{"formula": "amorphous multicomponent oxide with In, Ga and Zn cations in a mole ratio of 1:2:1", "case": "O atom (bonded to 1 In, 2 Ga and 1 Zn; 3.28 Å from the defect) at an O vacancy (charge 0; the missing O was bonded to 3 Ga; nearest metals Ga at 1.6 Å, Ga at 1.8 Å, Ga at 2.4 Å, Zn at 2.7 Å and Ga at 3.5 Å)", "xc": "LAK on r2SCAN geometries", "remark": "such values missed their lab check; a learned potential made the glass", "NQCC C_Q for ¹⁷O [MHz]": 1.59}